Simulation summary

compound	space group	theory	remark	r2SCAN+U Boltzmann-transport phonon thermal conductivity anisotropy factor (highest/lowest direction) at T = 300 K	lattice thermal conductivity along the least conductive direction at 300 K (BTE, r2SCAN+U) [W m⁻¹ K⁻¹]	mean phonon thermal conductivity κ$_{ph}$ at 300 K calculated using r2SCAN with a Hubbard U correction [W m⁻¹ K⁻¹]
monoclinic manganese tin oxide (Mn$_2$Sn$_3$O$_8$)	C2/m, no. 12	Boltzmann equation in r²SCAN+U	without scattering by spins	1.94	7.39	10.8